We ran DFT (PBEsol) on La6AgAuO12 (C2/m) and found that its computed band-gap energy is 1.23 eV.
When arsenic-site sulfur (site 2 of 2) in In4Ga4As3Sb5 (P1) (on 1 of 6 sublattice sites) is calculated with PET-OMat-S+D3(BJ) (machine-learned potential), the substitution energy E_sub is -0.45 eV.
We ran r2SCAN+rVV10 on Mg4ZnSTe4 (P1) and found that its formation energy from the elements is -1.02 eV per atom.
When copper-site gold in Nb2Ni9Cu (P4/mmm) (on 1 of 4 sublattice sites) is calculated with r2SCAN meta-GGA, the unit cell dimension a is 3.616 angstrom, the c is 10.76 angstrom, the average distance from the dopant site to its 12 nearest neighbors is 2.588 angstrom and the relative change in mean atomic volume is 1.174 %.
We ran optB88-vdW on a (11-20) slab of Co4Pt2Cu (R-3m) (5.2 Å thick film) and found that its vacuum work function is 4.55 eV.
When Ag5Cu3 (R-3m) is calculated with BEEF-vdW, the V/N is 16.4 Å³/atom.
When iron-site cadmium in B20 FeSi (on 1 of 32 sublattice sites) is calculated with HSE06 hybrid DFT, the substitution energy E_sub is 3.72 eV.
We ran r2SCAN meta-GGA on a neutral Br vacancy in a sheet of ZnBr2 (36-atom cell) and found that its vacuum work function is 3.39 eV.
We ran HSE06 hybrid DFT on neutral antisite calcium on the palladium sublattice in Ca6Pd2Ge (P31m) (supercell size: 27 atoms, reference: pure elements) (remark: doubtful: it includes the strain energy of another functional's geometry) and found that its E_f is 3.50 eV.
When bismuth-site yttrium in Bi2Si3O9 (P6_3/m) (on 1 of 4 sublattice sites) is calculated with HSE06 hybrid DFT, the unit cell dimension a is 6.759 angstrom, the c is 9.753 angstrom, the average distance from the dopant site to its 3 nearest neighbors is 2.160 angstrom and the relative change in mean atomic volume is -1.850 %.
When Bi substituting for W (site 1 of 3) in Ta3W3Mo (Cm) (1 in 12) is calculated with r2SCAN+SOC, the electronic density of states near the Fermi level (within about 0.4 eV) is 0.638 states/eV per atom.
We ran r2SCAN meta-GGA on U2O2Te (I4/mmm) (remark: doubtful) and found that its computed band-gap energy is 0.00 eV.
When K6O2Se (P-31m) is calculated with HISS+SOC, the computed band-gap energy is 2.51 eV.
We ran r2SCAN meta-GGA on a (001) slab of MnTiF6 (Fm-3m) (11.9 Å thick film) and found that its largest local spin magnetic moment μ_spin is 4.413 μB.
When Zr6CI12 (R-3) is calculated with HSE06 hybrid DFT, the computed largest energy gap near the Fermi level is 1.258 eV and the computed energy gap between occupied and unoccupied states is 0.725 eV.
We ran DFT (PBEsol) on zirconium-site bismuth (12-fold site) in Zr5Te4 (I4/m) (on 1 of 15 sublattice sites) and found that its substitution energy E_sub is 0.97 eV.